Computed values

| Crystal | Space group | System | Method | Remark | Result |
|---|---|---|---|---|---|
| TlCu₂Te₂ | I4/mmm, tetragonal | r2SCAN structure | DFT-PBEsol | - | ρ₀λ product along a (constant mean free path approximation) 18.3 ×10⁻¹⁶ Ω m²; product of bulk resistivity and electron mean free path for current along c, with constant mean free path 84.1 ×10⁻¹⁶ Ω m²; ρλ (constant λ, from direction-averaged σ) 24.7 ×10⁻¹⁶ Ω m² |
| Ru₂B₃ | P6₃/mmc, hexagonal | r2SCAN structure | DFT-PBEsol | - | ρ₀λ product along a (constant mean free path approximation) 13.2 ×10⁻¹⁶ Ω m²; product of bulk resistivity and electron mean free path for current along c, with constant mean free path 19.6 ×10⁻¹⁶ Ω m²; ρλ (constant λ, from direction-averaged σ) 14.8 ×10⁻¹⁶ Ω m² |
| AgAuTe4 | P2/c | r2SCAN structure, axes b < a < c | DFT-r2SCAN | without dispersion, so weakly bound layers or chains may lie too far apart; its Fermi surface is small, so slight doping could change this greatly; it has a gap, or nearly one, in some functional, so may be no metal | ρλ (constant λ, from direction-averaged σ) 816 ×10⁻¹⁶ Ω m² |
| PdIn | Pm-3m, cubic | - | DFT-HSE06 | not checked against measurements | ρ₀λ product (constant mean free path approximation) 9.11 ×10⁻¹⁶ Ω m² |
| AlB2-type YB₂ | - | r2SCAN structure | DFT-PBEsol | - | ρ₀λ product along a (constant mean free path approximation) 10.3 ×10⁻¹⁶ Ω m²; product of bulk resistivity and electron mean free path for current along c, with constant mean free path 14.3 ×10⁻¹⁶ Ω m²; ρλ (constant λ, from direction-averaged σ) 11.4 ×10⁻¹⁶ Ω m² |
| cubic perovskite CsAuCl₃ | - | r2SCAN structure | DFT-HSE06 | without dispersion, so weakly bound layers or chains may lie too far apart | ρ₀λ product (constant mean free path approximation) 30.7 ×10⁻¹⁶ Ω m² |
| L12 TaIr₃ | Pm-3m, cubic | r2SCAN structure | DFT-r2SCAN | - | ρ₀λ product (constant mean free path approximation) 13.8 ×10⁻¹⁶ Ω m² |
| LuRu₃B₂ | P6/mmm, hexagonal | - | LAK | not checked against measurements; the lattice has imaginary phonons at 295 K in one or more functionals | ρ₀λ product along a (constant mean free path approximation) 13.5 ×10⁻¹⁶ Ω m²; product of bulk resistivity and electron mean free path for current along c, with constant mean free path 8.36 ×10⁻¹⁶ Ω m²; product of bulk resistivity and electron mean free path, averaged over current directions, with constant mean free path 11.2 ×10⁻¹⁶ Ω m² |
| rock-salt YTe | Fm-3m, cubic | r2SCAN structure | LAK | without dispersion, so weakly bound layers or chains may lie too far apart; the lattice has imaginary phonons at 295 K in one or more functionals | ρ₀λ product (constant mean free path approximation) 12.1 ×10⁻¹⁶ Ω m² |
| HfCuGe2 | P4/nmm | r2SCAN structure | DFT-HSE06 | - | ρ₀λ product along a (constant mean free path approximation) 11.6 ×10⁻¹⁶ Ω m²; product of bulk resistivity and electron mean free path for current along c, with constant mean free path 21.2 ×10⁻¹⁶ Ω m²; ρλ (constant λ, from direction-averaged σ) 13.7 ×10⁻¹⁶ Ω m² |
| Ni5Al3 | Cmmm | with the a axis shorter than b | TASK | not checked against measurements | ρ₀λ product along a (constant mean free path approximation) 11.0 ×10⁻¹⁶ Ω m²; ρλ along the b axis at constant λ 17.9 ×10⁻¹⁶ Ω m²; product of bulk resistivity and electron mean free path for current along c, with constant mean free path 10.9 ×10⁻¹⁶ Ω m²; product of bulk resistivity and electron mean free path, averaged over current directions, with constant mean free path 12.6 ×10⁻¹⁶ Ω m² |
| Pd₂B | Pnnm, orthorhombic | - | r²SCAN with spin–orbit coupling | not checked against measurements | ρ₀λ product along a (constant mean free path approximation) 13.1 ×10⁻¹⁶ Ω m²; ρλ along the b axis at constant λ 7.81 ×10⁻¹⁶ Ω m²; product of bulk resistivity and electron mean free path for current along c, with constant mean free path 22.3 ×10⁻¹⁶ Ω m²; product of bulk resistivity and electron mean free path, averaged over current directions, with constant mean free path 12.0 ×10⁻¹⁶ Ω m² |
| Nb₃Te₄ | P6₃/m, hexagonal | r2SCAN structure | LAK | without dispersion, so weakly bound layers or chains may lie too far apart | ρ₀λ product along a (constant mean free path approximation) 435 ×10⁻¹⁶ Ω m²; product of bulk resistivity and electron mean free path for current along c, with constant mean free path 17.3 ×10⁻¹⁶ Ω m²; ρλ (constant λ, from direction-averaged σ) 48.2 ×10⁻¹⁶ Ω m² |
| orthorhombic SrNbO₃ | - | r2SCAN structure, axes a < c < b | DFT-r2SCAN | - | ρ₀λ product along a (constant mean free path approximation) 14.6 ×10⁻¹⁶ Ω m²; ρλ along the b axis at constant λ 14.9 ×10⁻¹⁶ Ω m²; product of bulk resistivity and electron mean free path for current along c, with constant mean free path 14.9 ×10⁻¹⁶ Ω m²; ρλ (constant λ, from direction-averaged σ) 14.8 ×10⁻¹⁶ Ω m² |
| WNiP₂ | P6₃/mmc, hexagonal | r2SCAN structure | DFT-PBEsol | - | ρ₀λ product along a (constant mean free path approximation) 20.2 ×10⁻¹⁶ Ω m²; product of bulk resistivity and electron mean free path for current along c, with constant mean free path 18.6 ×10⁻¹⁶ Ω m²; ρλ (constant λ, from direction-averaged σ) 19.6 ×10⁻¹⁶ Ω m² |
| Sr₂PbGe₂ | Cmmm, orthorhombic | r2SCAN structure, axes a < c < b | DFT-r2SCAN | - | ρ₀λ product along a (constant mean free path approximation) 20.4 ×10⁻¹⁶ Ω m²; ρλ along the b axis at constant λ 29.7 ×10⁻¹⁶ Ω m²; product of bulk resistivity and electron mean free path for current along c, with constant mean free path 22.9 ×10⁻¹⁶ Ω m²; ρλ (constant λ, from direction-averaged σ) 23.7 ×10⁻¹⁶ Ω m² |
| Chevrel-phase Mo₃S₄ | - | r2SCAN structure | DFT-HSE06 | - | ρ₀λ product along a (constant mean free path approximation) 50.5 ×10⁻¹⁶ Ω m²; product of bulk resistivity and electron mean free path for current along c, with constant mean free path 44.4 ×10⁻¹⁶ Ω m²; ρλ (constant λ, from direction-averaged σ) 48.3 ×10⁻¹⁶ Ω m² |
| Hf₂Ni₃Si₄ | Cmce, orthorhombic | r2SCAN structure, axes a < c < b | DFT-HSE06 | - | ρ₀λ product along a (constant mean free path approximation) 14.4 ×10⁻¹⁶ Ω m²; ρλ along the b axis at constant λ 39.1 ×10⁻¹⁶ Ω m²; product of bulk resistivity and electron mean free path for current along c, with constant mean free path 18.0 ×10⁻¹⁶ Ω m²; ρλ (constant λ, from direction-averaged σ) 19.9 ×10⁻¹⁶ Ω m² |
| HfAg | P4/nmm, tetragonal | r2SCAN structure | LAK | - | ρ₀λ product along a (constant mean free path approximation) 12.5 ×10⁻¹⁶ Ω m²; product of bulk resistivity and electron mean free path for current along c, with constant mean free path 22.0 ×10⁻¹⁶ Ω m²; ρλ (constant λ, from direction-averaged σ) 14.6 ×10⁻¹⁶ Ω m² |
| φ-AgIn2 | I4/mcm | r2SCAN structure | LAK | - | ρ₀λ product along a (constant mean free path approximation) 9.65 ×10⁻¹⁶ Ω m²; product of bulk resistivity and electron mean free path for current along c, with constant mean free path 9.38 ×10⁻¹⁶ Ω m²; ρλ (constant λ, from direction-averaged σ) 9.56 ×10⁻¹⁶ Ω m² |
| Sc₂RuIn | P4/mmm, tetragonal | - | DFT-HSE06 | not checked against measurements | ρ₀λ product along a (constant mean free path approximation) 25.6 ×10⁻¹⁶ Ω m²; product of bulk resistivity and electron mean free path for current along c, with constant mean free path 13.0 ×10⁻¹⁶ Ω m²; product of bulk resistivity and electron mean free path, averaged over current directions, with constant mean free path 19.4 ×10⁻¹⁶ Ω m² |
| MnP-type NiSi | Pnma | - | DFT-HSE06 | not checked against measurements | ρ₀λ product along a (constant mean free path approximation) 10.8 ×10⁻¹⁶ Ω m²; ρλ along the b axis at constant λ 12.7 ×10⁻¹⁶ Ω m²; product of bulk resistivity and electron mean free path for current along c, with constant mean free path 14.6 ×10⁻¹⁶ Ω m²; product of bulk resistivity and electron mean free path, averaged over current directions, with constant mean free path 12.5 ×10⁻¹⁶ Ω m² |
| YMgCu4 | F-43m | - | TASK | not checked against measurements | ρ₀λ product (constant mean free path approximation) 13.6 ×10⁻¹⁶ Ω m² |
| Mo₅As₄ | I4/m, tetragonal | r2SCAN structure | DFT-PBEsol | - | ρ₀λ product along a (constant mean free path approximation) 36.4 ×10⁻¹⁶ Ω m²; product of bulk resistivity and electron mean free path for current along c, with constant mean free path 9.38 ×10⁻¹⁶ Ω m²; ρλ (constant λ, from direction-averaged σ) 18.6 ×10⁻¹⁶ Ω m² |
| blue gold (AuIn₂) | - | - | DFT-r2SCAN | not checked against measurements | ρ₀λ product (constant mean free path approximation) 11.1 ×10⁻¹⁶ Ω m² |
| tetragonal WSi₂ | I4/mmm, tetragonal | r2SCAN structure | r²SCAN with spin–orbit coupling | - | ρ₀λ product along a (constant mean free path approximation) 57.6 ×10⁻¹⁶ Ω m²; product of bulk resistivity and electron mean free path for current along c, with constant mean free path 45.7 ×10⁻¹⁶ Ω m²; ρλ (constant λ, from direction-averaged σ) 53.0 ×10⁻¹⁶ Ω m² |
| Hf₅Ge₃ | P6₃/mcm, hexagonal | r2SCAN structure | DFT-r2SCAN | - | ρ₀λ product along a (constant mean free path approximation) 30.9 ×10⁻¹⁶ Ω m²; product of bulk resistivity and electron mean free path for current along c, with constant mean free path 15.8 ×10⁻¹⁶ Ω m²; ρλ (constant λ, from direction-averaged σ) 23.5 ×10⁻¹⁶ Ω m² |
| ScPdGa | Pnma, orthorhombic | r2SCAN structure, axes b < a < c | LAK | - | ρ₀λ product along a (constant mean free path approximation) 9.47 ×10⁻¹⁶ Ω m²; ρλ along the b axis at constant λ 13.7 ×10⁻¹⁶ Ω m²; product of bulk resistivity and electron mean free path for current along c, with constant mean free path 20.6 ×10⁻¹⁶ Ω m²; ρλ (constant λ, from direction-averaged σ) 13.2 ×10⁻¹⁶ Ω m² |
| LiB | P6₃/mmc, hexagonal | - | DFT-r2SCAN | not checked against measurements; the lattice has imaginary phonons at 295 K in one or more functionals | ρ₀λ product along a (constant mean free path approximation) 61.9 ×10⁻¹⁶ Ω m²; product of bulk resistivity and electron mean free path for current along c, with constant mean free path 7.21 ×10⁻¹⁶ Ω m²; product of bulk resistivity and electron mean free path, averaged over current directions, with constant mean free path 17.5 ×10⁻¹⁶ Ω m² |
| Zr₅Sn₃N | P6₃/mcm, hexagonal | r2SCAN structure | DFT-HSE06 | - | ρ₀λ product along a (constant mean free path approximation) 32.9 ×10⁻¹⁶ Ω m²; product of bulk resistivity and electron mean free path for current along c, with constant mean free path 18.6 ×10⁻¹⁶ Ω m²; ρλ (constant λ, from direction-averaged σ) 26.2 ×10⁻¹⁶ Ω m² |
| NiSbSe | P213 | r2SCAN structure | DFT-r2SCAN | - | ρ₀λ product (constant mean free path approximation) 22.7 ×10⁻¹⁶ Ω m² |
| Ta₃AlC₂ MAX phase | - | - | TASK | not checked against measurements | ρ₀λ product along a (constant mean free path approximation) 74.8 ×10⁻¹⁶ Ω m²; product of bulk resistivity and electron mean free path for current along c, with constant mean free path 97.5 ×10⁻¹⁶ Ω m²; product of bulk resistivity and electron mean free path, averaged over current directions, with constant mean free path 81.1 ×10⁻¹⁶ Ω m² |